F6 Ir1 N1 O2 [Cmmm] / r2SCAN+D3(BJ) / total magnetic moment per atom: 0.20 Bohr magnetons per atom
L12 CrPt$_{3}$, -1.5% biaxial strain parallel to (110) / r²SCAN / total magnetic moment per atom: 0.74 Bohr magnetons per atom [measured: unstrained CrPt3 (Cu3Au type, Pm-3m): saturation moment per atom 0.545 μB (0 K, ordered state)]
Gd1 La6 Se8 [Fm-3m], -2.4% biaxial strain parallel to (001) / PBEsol / total magnetic moment per atom: 0.45 Bohr magnetons per atom
Pt3 V1 [Pm-3m], +3% (001) biaxial strain, out-of-plane dimension fixed / PBEsol / total magnetic moment per atom: 0.31 Bohr magnetons per atom [measured: unstrained Pt3 V1 (Cu3Au type, Pm-3m): saturation moment per atom 0.0253 μB (atomically ordered)]
Ba1 O8 V3 [C2/m], +2% biaxial strain parallel to (001) / LDA / total magnetic moment per atom: 0.08 Bohr magnetons per atom
Fe5Ir4 [I4/mmm] / PBEsol (remark: not the ground state; doubtful) / total magnetic moment per atom: 0.85 Bohr magnetons per atom
H1 I1 Mn1 O1 [Pmc2$_{1}$] / DSH / total magnetic moment per atom: 0.00 Bohr magnetons per atom
Mn3 Sn1 [Pm-3n], fixed V$_{3}$Sn cell / r²SCAN / total magnetic moment per atom: 2.70 Bohr magnetons per atom
NiFe3O6 [Cmmm], -4.5% uniaxial strain along [001] / PBEsol+SOC / total magnetic moment per atom: 0.40 Bohr magnetons per atom
Cr2TaNbC4 [P2/m] / LDA / total magnetic moment per atom: 0.37 Bohr magnetons per atom
Bi3 Fe2 O9 Ru1 [P-3m1] / r²SCAN / total magnetic moment per atom: 0.73 Bohr magnetons per atom
Cr1 Pb2 [P6$_{2}$22] / HSE06 / total magnetic moment per atom: 1.55 Bohr magnetons per atom
Fe4Sb5O13 [P-1] / HISS (remark: not the ground state) / total magnetic moment per atom: 0.86 Bohr magnetons per atom
Co4 N1 Ni4 [I4/mmm], +2.4% uniaxial deformation along [001] / HSE06 / total magnetic moment per atom: 1.21 Bohr magnetons per atom
Co1 Ru3 W4 [I4/mmm], fixed Ta$_{4}$Ru$_{3}$Co cell / PBEsol / total magnetic moment per atom: 0.14 Bohr magnetons per atom
Fe3 Hf4 Pt1 [Pmmm], ferromagnetic order / r²SCAN / total magnetic moment per atom: 0.23 Bohr magnetons per atom